| Crystal | Symmetry | Case | Theory | Ionization potential (IP) [eV] |
|---|---|---|---|---|
| Ti3NiS6 | R-3 | (11-20) surface, 5.8 Å film | r2SCAN | 5.25 |